Computed values

r2SCAN+rVV10 gives Fm-3m Co(111) on P63/mmc BN(0001), fit 2 (remark: this method failed a lab check: work of separation) a work of separation of 0.434 J/m².
r2SCAN+rVV10 with HSE06 band edges gives tetragonal MoB(001) on top of cubic KCl(100), coincidence cell 2 (remark: this method failed a lab check: a barrier's change between two metals on one substrate) an electron barrier of 2.73 eV and a hole barrier of 3.86 eV.